First-principles data

When a Mo substitutional on C in 4H-CSi in P6$_3$mc (4H, C(h) site, q = +2, Mo off-site in an interstitial-vacancy-like geometry, no phonon-carrier scattering, n$_{def}$ = 1e20 cm⁻³) is calculated with PBEsol (partly with r2SCAN force constants) + T-matrix and Boltzmann transport (remark: the same calculation in r2SCAN missed its lab check on dopants that give free carriers; the defect's scattering is probably a little low; from a small supercell, whose images affect the defect strongly), the average phonon-defect scattering rate at 2 THz due to force-constant changes only is 0.93 ns⁻¹, the average phonon-defect scattering rate at 3 THz due to force-constant changes only is 7.5 ns⁻¹, the average phonon-defect scattering rate at 4 THz due to force-constant changes only is 110 ns⁻¹, the average phonon-defect scattering rate at 6 THz due to force-constant changes only is 100 ns⁻¹, the average phonon-defect scattering rate at 8 THz due to force-constant changes only is 180 ns⁻¹ and the average phonon-defect scattering rate at 12 THz due to force-constant changes only is 180 ns⁻¹.